1. monoclinic MoYO4 (C2/c): r²SCAN+U C44 65.3 GPa, C55 87.5 GPa, C66 68.9 GPa, C15 2.2 GPa, C25 -5.6 GPa, C35 -17.1 GPa
2. tetragonal Pt6MnTa (P4/mmm): DFT (r2SCAN) C11 350 GPa, C12 197 GPa, C13 202 GPa, C33 340 GPa, C44 130 GPa, C66 124 GPa